Computed values

We ran MS1 on Ga<sub>2</sub>Al<sub>2</sub>S<sub>2</sub>TeSe<sub>3</sub> (P1) and found that its harmonic mean of the directional hole effective masses is 0.563 m_0.
We ran PBEsol+D3 on LiH3SO (C2/m) (remark: doubtful) and found that its harmonic mean of the directional hole effective masses is 1.671 m_0.
When CdZnSe2 (Pmn21) is calculated with HSE12s, the harmonic mean of the directional hole effective masses is 0.352 m_0.
When Zr<sub>3</sub>Pt<sub>2</sub>NiGe<sub>3</sub> (Imm2) is calculated with r2SCAN, the harmonic mean of the directional hole effective masses is 0.452 m_0.
When Ge4SSe3 (Cmc21) is calculated with rev-vdW-DF2, the harmonic mean of the directional hole effective masses is 0.439 m_0.
When Bi2Sb4Se3Te6 (Cm) is calculated with r2SCAN+D3(BJ)-ATM, the harmonic mean of the directional hole effective masses is 0.127 m_0.
We ran r2SCAN on Cs<sub>2</sub>Mg<sub>2</sub>Zn<sub>6</sub>AsP<sub>5</sub> (Fmm2) and found that its harmonic mean of the directional hole effective masses is 0.438 m_0 and its mixing enthalpy with respect to Pmm2 CsMgZn<sub>3</sub>As<sub>3</sub> and Pmm2 CsMgZn<sub>3</sub>P<sub>3</sub> is 5.189 meV per atom.
When Tl<sub>2</sub>HgBr<sub>4</sub> (C2/m) is calculated with TASK (remark: doubtful), the harmonic mean of the directional hole effective masses is 1.502 m_0.